Calculations on Mn replacing In in ZnInGaO4 (indium gallium zinc oxide) (R3m, #160) (ordered cell, q = +1, 3 unpaired spins, no phonon-electron scattering, isotropic average) with r2SCAN + T-matrix and Boltzmann transport (remark: this method missed its lab check on dopants that give free carriers; the defect's scattering is probably a little low; leaves out scattering by the defect's spin or reorientation; the change in the bonds probably reaches beyond the atoms calculated; the real, disordered material conducts heat much less well) yield a defect density required to reduce the lattice thermal conductivity by 10% at room temperature of 9.7e+19 per cm³.